amorphous ternary oxide containing indium and gallium in a mole ratio of 1 to 5, O atom (bonded to 3 Ga; 2.71 Å from the defect) at interstitial H (charge +1; as a hydroxyl; nearest metals Ga at 2.3 Å, Ga at 2.5 Å, Ga at 2.6 Å, Ga at 3.0 Å and Ga at 3.2 Å)
functional: DFT-r2SCAN
remark: such values missed their lab check; a learned potential made the glass
¹⁷O quadrupole coupling constant (C_Q): 5.88 MHz
asymmetry parameter η of the electric field gradient tensor: 0.28

clean Si0.75Ge0.25(001)-2×1, band of the symmetric stretch of H bonded to two Si (one mode per cell) at the reacting site after the step Si2H6(g) → Si2H5* + H* (at the two atoms of one dimer (bare Si and bare Si)), 2.4 nm² cell
functional: r2SCAN+rVV10
remark: not checked against measurements; the product may have lower forms
IR intensity per cell with the field normal to the surface: 14 km/mol